Computed values

compound & symmetry & system & functional & remark & result \\
\hline
(Ca, Hf) co-doped layered hexagonal AlN with 8.33% Ca and 8.33% Hf on the cation sites, layers held flat & - & pinned to the wurtzite polymorph's (0001) surface mesh, biaxial in-plane strain of -3%, cation disorder from a single Al$_{40}$Ca$_4$Hf$_4$N$_{48}$ SQS & GGA-PBEsol & the same calculation in HSE06 missed its lab check & calculated band gap (counting any defect levels) 2.16 eV \\
bilayer of GaSe-type In2SSe (S-In-In-Se from the bottom) on GaSe-type In2SSe (Se-In-In-S from the bottom) with its upper layer shifted 5/6 of the cell's long diagonal from AbbA AccA stacking & - & sites lettered from the bottom, anions in capitals, AbbA BaaB is at 1/3 & r2SCAN+rVV10 & not checked against measurements & energy relative to AbbA BaaB stacking 65.06 meV per unit cell; interlayer spacing between the facing atomic planes 3.448 Å \\
the reaction CH3CHCH3* → CH3CHCH2* + H* on Si/Ti-terminated Ti5Si3(0001) & - & - & rev-vdW-DF2 & this method missed its lab check; the program warned about an electronic state; the barrier may be too low, as DFT didn't follow the whole path & activation barrier from the adsorbed reactant 0.82 eV \\
AlI3 adsorbed on Al/Co-terminated CoAl(110) precovered with 3.3 I per nm² & - & 0.91 nm² cell & r2SCAN+rVV10//rev-vdW-DF2 & the same calculation in rev-vdW-DF2 missed its lab check on clean surfaces; an adsorbate has partly split; it may split as it lands; a ligand has nearly left the adsorbed molecule; the slab's lower magnetic state isn't used & change in adsorption energy from the clean surface (positive if weaker) 0.97 eV \\
N on C's site with added H near the interface of nitrided SiO2 on the polar faces of 4H-SiC & - & 6.4 Å into the 4H-SiC from interface 1, the Si face, (0001), of 4H-SiC against nitrided SiO2 & TASK & one site in one model; one charge is only metastable; the passivant doesn't stay bonded at the defect; the same calculation in HSE06 missed its lab check & transition level above valence band of 4H-SiC (+1/0) -0.03 eV \\
reaction AlH3(N(CH3)3)* → AlH3* + N(CH3)3* on Rh(111) precovered with 2.5 Me-amd per nm² & - & 1.57 nm² cell, Me-amd: N,N'-dimethylacetamidinate & harmonic transition-state theory on rev-vdW-DF2 & this method missed its lab check on clean surfaces' barriers; no saddle, and the path may rise further; may be too fast, as any rise to the separated fragments isn't counted & log10 of the reaction probability per collision from the gas (300 °C, if the layer doesn't block it) 0.0 \\
ZrCp(NMe2)3 adsorbed on amorphous HfO2 with 6.7 F per nm² & - & molecular adsorbate, areal density 0.84 nm⁻² & r2SCAN+rVV10 & one small patch, and a learned potential made the glass; the surface is metastable, as it has a lower form & net Bader charge on the adsorbate 0.20 e; vacuum level shift on adsorption -1.35 eV \\
Si-terminated TaSi$_2$(10$\bar{1}$2) with subsurface interstitial N & - & 10 N adatoms per cell (9.8 nm⁻²), the most weakly bound one moved to its preferred site between 2.15 and 4.3 Å deep while the rest remain adsorbed & r2SCAN+rVV10 on rescaled rev-vdW-DF2 geometries & the same calculation in rev-vdW-DF2 missed its lab check on pure metals; the layer reconstructs the surface, and other reconstructions may be lower & energy relative to N on the surface 2.02 eV \\
gas-phase oxidative addition NbCp(CO)3 + CH4 → NbH(CH3)Cp(CO)3 & - & - & ωB97X-D3(BJ) & - & C-H distance (broken bond, in the product) 2.59 Å; C-H Mayer bond order (broken bond, in the product) 0.00; Nb-C distance (new bond in the product) 2.33 Å; Nb-C Mayer bond order (new bond in the product) 0.98; Nb-H distance (new bond in the product) 1.79 Å; Nb-H Mayer bond order (new bond in the product) 0.75 \\
rutile GeO2 & P42/mnm & S migration by the interstitial mechanism, path: the lowest for long-range travel along one line, charge 0 & r²SCAN & a rival form or path lies close; not checked against measurements & lowest principal value of the saddle's elastic dipole less the ground state's orientation average (positive if it expands the crystal) -7.7 eV; middle principal value of the saddle's elastic dipole less the ground state's orientation average (positive if it expands the crystal) -3.2 eV; highest principal value of the saddle's elastic dipole less the ground state's orientation average (positive if it expands the crystal) 8.3 eV \\
adsorbate-free (100) surface of Si$_{0.5}$Ge$_{0.5}$ with p(2×2)-ordered tilted dimers & - & C atom (bonded to 3 H and Si; one of 6 alike) of intact adsorbed SiMe3(NHSiMe3), adsorbate coverage of 0.82 per nm² & PBEsol ΔSCF on r2SCAN+rVV10 geometries & not checked against measurements; one random arrangement of the alloy & core-level C 1s binding-energy shift (relative to C bonded to 3 H and Si in gaseous SiMe3(NHSiMe3)) 0.05 eV \\
diamond (carbon) & - & H-Sn pair (H$_\text{i}$–Sn$_\text{C}$), net spin moment: 1 μB for charge 0, 0 μB for charge -1 & DD-r2SCAN & the pair isn't bound at some charges; such values missed their lab check & relaxation energy (charge 0, from the geometry of charge -1) 0.30 eV; Huang Rhys factor (charge 0, from the geometry of charge -1) 5.2; effective phonon energy (charge 0, along the 0/-1 configuration coordinate) 59 meV; relaxation energy (charge -1, from the geometry of charge 0) 0.35 eV; Huang Rhys factor (charge -1, from the geometry of charge 0) 5.1; effective phonon energy (charge -1, along the 0/-1 configuration coordinate) 68 meV \\
bare GaN(10-10) & - & surface N atom (bonded to 3 Ga, and to Mg of the adsorbate; level with the adsorbate-free surface's top heavy atom) beside intact adsorbed MgCp2, coverage 1.01 per nm² & r2SCAN on r2SCAN+rVV10 geometries & partly dissociated, with a bond stretched by over 18% & Bader charge of N (ground state) -1.70 e; Bader charge of N (with the core hole, counting its charge) -1.39 e \\
the gas-phase dissociative electron attachment e⁻ + PCl2(OSiMe3) → PCl(OSiMe3) + Cl⁻ & - & - & CCSD(T)//ωB97X-D3(BJ) & not checked against measurements & thermochemical threshold energy at 0 K -0.04 eV \\
bare bixbyite Y2O3(111) & - & reaction YCl3(py)* + pyridine(g) → YCl3(py)2* (py = pyridine) at a top Y atom (originally bonded to 5 O), 1.94 nm² cell & r2SCAN+rVV10 & not checked against measurements; a state may be metastable & reaction energy of the ligand's uptake -0.61 eV \\
N out-diffusion at the ferromagnetic Co(0001) surface & - & 10.5 at./nm² of adsorbed N (5 per simulation cell), weakest-bound atom migrating from the deeper (2.15–4.3 Å) to the shallower (≤ 2.15 Å) subsurface region, most stable site in each, others as surface spectators & BEEF-vdW + harmonic transition-state theory on rescaled rev-vdW-DF2 geometries and vibrations & not checked against measurements & log10 of the rate constant in s⁻¹ (200 °C) 0.1; log10 of the rate constant in s⁻¹ (300 °C) 2.3; log10 of the rate constant in s⁻¹ (400 °C) 3.9 \\
H$_2$ on Ru(0001) with 2.9 preadsorbed PF$_3$ per nm² & - & cell cross-section 1.02 nm^2 & rev-vdW-DF2 & this method missed its lab check on clean surfaces; it may split as it lands & change in adsorption energy from the clean surface (positive if weaker) -0.01 eV \\
ZrSiO4 & I41/amd & F on O's site next to N on O's site, charge -1, spin 1/2, about Cs symmetry, nucleus: Si with 4 O at 1.61 to 1.63 Å, 3.67 Å from the atom with the most spin, mean of 2 alike & HSE & this charge is never the stable one & net spin on the atom (in its Voronoi cell) 0.005 electrons; net p spin on the atom (in its PAW sphere) 0.002 electrons; net d spin on the atom (in its PAW sphere) 0.002 electrons \\
indium gallium oxide (amorphous, 1 In per 2 Ga) & - & O atom (bonded to 3 In and 1 Ga; 3.55 Å from the defect) at interstitial H (charge +1; as a hydroxyl; nearest metals Ga at 2.3 Å, In at 2.7 Å, Ga at 3.1 Å, In at 3.3 Å and Ga at 3.3 Å) & r²SCAN & such values missed their lab check; a learned potential made the glass & quadrupole coupling C_Q of ¹⁷O -2.83 MHz; field-gradient asymmetry η 0.69 \\
clean anatase TiO$_2$(101) surface & - & O atom (bonded to C) of intact adsorbed CoCp(CO)2, adsorbate coverage of 0.86 per nm² & r2SCAN ΔSCF on r2SCAN+rVV10 geometries & not checked against measurements & core-level O 1s binding-energy shift (relative to O bonded to C in gaseous CoCp(CO)2) -0.13 eV; initial-state part of the O 1s shift (relative to O bonded to C in gaseous CoCp(CO)2) 0.83 eV; final-state (screening) part of the O 1s shift (relative to O bonded to C in gaseous CoCp(CO)2) -0.96 eV \\
clean (110) surface of tungsten & - & C atom (bonded to 3 H and Al, and to W of the surface; one of 3 alike) of intact adsorbed AlMe3, adsorbate coverage of 0.88 per nm² & RPBE ΔSCF on r2SCAN+rVV10 geometries & not checked against measurements; at best metastable, as a reacted form is lower & core-level C 1s binding-energy shift (relative to C bonded to 3 H and Al in gaseous AlMe3, after adding the adsorbate-free surface's work function) -1.32 eV \\
indium zinc oxide (amorphous, 5 In per 1 Zn) & - & defect-free quenched configuration #3 & r2SCAN ΔSCF & such values missed their lab check; a learned potential made the glass & change in the mean binding-energy difference O 1s less In 3d (relative to crystalline In2O3) -0.13 eV; change in the mean binding-energy difference O 1s less Zn 2p (relative to crystalline ZnO) -0.57 eV \\
gallium zinc oxide (amorphous, 2 Ga per 1 Zn) & - & O atom (bonded to 2 Ga and 1 Zn; 2.45 Å from the defect) at interstitial H (charge -1; as H on metal; nearest metals Zn at 1.6 Å, Ga at 1.9 Å, Ga at 2.9 Å, Ga at 2.9 Å and Ga at 3.0 Å) & HSE06 on r2SCAN geometries & such values missed their lab check; a learned potential made the glass; usually not the lowest form at this charge; the sign means little, as η is near 1 & quadrupole coupling C_Q of ¹⁷O -4.49 MHz \\
gaseous Rh(OMe)2 & - & name: dimethoxorhodium & binary-encounter-Bethe (BEB) theory on G0W0 levels//ωB97X-D3(BJ) & not checked against measurements & total electron-impact ionization cross section at 70 eV 16.0 Å²; total electron-impact ionization cross section at 100 eV 15.9 Å²; total electron-impact ionization cross section at 200 eV 13.2 Å²; total electron-impact ionization cross section at 500 eV 8.03 Å²; total electron-impact ionization cross section at 1000 eV 4.94 Å² \\
wurtzite Zn$_{0.67}$Mg$_{0.33}$O(0001) film sandwiched between Al-terminated NiAl(001) electrodes under short-circuit conditions & - & 8-cation-plane film, minority cations ordered in zigzag chains, CsCl-prototype NiAl strained to the film's in-plane lattice, single domain & r2SCAN+rVV10 & this method missed its lab check; an interface reacted; sensitive to the k-mesh; carriers spilled into the film in r2SCAN+rVV10, so barriers and fields reflect a pinned band edge, not the interface; includes any change in the interface's bonding & change in the electron barrier on polarization switching (pointing away from the electrode minus toward it) -0.44 eV; effective screening length -0.023 Å \\
orthorhombic Hf0.5Zr0.5O2(100) on amorphous SiO2 & - & O atom (bonded to 1 Si at 1.70 Å, 1 Hf at 2.11 Å and 1 Zr at 2.24 Å; 2.4 Å from the defect's centre; 0.4 Å into the orthorhombic Hf0.5Zr0.5O2 from the interface) at an O vacancy with 2 La in place of Zr and Hf beside it (charge 0; 0.8 Å into the orthorhombic Hf0.5Zr0.5O2 from the interface) in a stack & HSE06 ΔSCF & atoms' shifts narrowly missed their lab check; one small model of the interface; the alloy is an ordered stand-in & core-level O 1s binding-energy shift (relative to the mean line inside the orthorhombic Hf0.5Zr0.5O2 without the defect) 1.16 eV \\
gaseous Cr(CO)4(CNMe) & - & name: tetracarbonyl(methyl isocyanide)chromium & r2SCAN-D4//ωB97X-D3(BJ) & not checked against measurements & adiabatic electron affinity 1.92 eV; anion vertical detachment energy 2.32 eV \\
amorphous In-Ga-Zn-O (In:Ga:Zn = 2:1:3) & - & Zn atom (bonded to 4 O; 3.89 Å from the defect) at an O vacancy (charge +2; the missing O was bonded to 3 In and 1 Zn; nearest metals In at 2.1 Å, In at 2.4 Å, In at 2.7 Å, Zn at 2.8 Å and Zn at 3.4 Å) & r²SCAN & not checked against measurements; a learned potential made the glass; includes a lasting rearrangement of the glass; without the cell's charged background, about 0.2 eV higher per unit of positive charge; with the core hole its sign may differ & initial-state Zn 1s binding-energy shift (relative to its element's mean in the defect-free film) -0.31 eV; initial-state Zn 1s binding-energy shift (relative to the same atom without the defect) 0.10 eV \\
α-cristobalite SiO$_2$(101) surface with 4.9 single silanol groups/nm² & - & reaction O-Ti(OtBu)3* + H2O → O-Ti(OH)(OtBu)2* + tBuOH (co-reactant's ligand exchange; following O-H* + Ti(OtBu)4 → O-Ti(OtBu)3* + tBuOH; the grafted Ti is bonded to one O of the surface), slab area 1.63 nm² per cell & rev-vdW-DF2//r2SCAN+rVV10 & not checked against measurements & adsorption energy before reaction (negative if bound) -0.71 eV; reaction energy (from the separated reactants to the separated products) 0.26 eV; reaction energy (from the separated reactants to the separated products, at the best site found) 0.21 eV; reaction energy (from the separated reactants to the adsorbed products, before desorption) -0.29 eV; desorption energy of the gaseous product 0.55 eV \\
indium gallium oxide (amorphous, 2 In per 1 Ga) & - & O atom (neighbours In at 2.12 Å (which has 5 O), In at 2.20 Å (6 O), In at 2.31 Å (6 O), In at 2.33 Å (5 O)), quenched, defect-free, sample ID 1, 1 eV broadening applied, energy calibrant: measured ZnO peak & r2SCAN with half a core hole & not checked against measurements; a learned potential made the glass & peak cross-section of the O K-edge absorption (1st of 4 peaks) 1.36 Mb; peak cross-section of the O K-edge absorption (2nd of 4 peaks) 1.20 Mb; peak cross-section of the O K-edge absorption (3rd of 4 peaks) 0.70 Mb; peak cross-section of the O K-edge absorption (4th of 4 peaks) 0.49 Mb \\
an As dangling bond (backed by two Ga) near the interface of Al2O3 on As-terminated GaAs(001) & - & 0.7 Å into the GaAs from interface 1, the upper As-terminated (001) face of GaAs against Al2O3, total charge 0, reaction: among the atoms of As-H + H2O, a step that breaks As-H and O-H and forms As-As, Al-O and H-H & HISS & one path at one site in one model; a more direct path may be much lower; not checked against measurements & forward barrier 0.56 eV; reverse barrier 1.15 eV \\
cristobalite-like germanium(IV) selenide & I$\bar{4}$2d & Ag in an interstitial position (Ag$_\text{i}$) & DD-RSH-CAM & a lower state may be missing; less sure for a partly filled d or f shell; this method missed its lab check & transition level above valence band (+1/-1) 2.25 eV; transition level below conduction band (+1/-1) 0.60 eV \\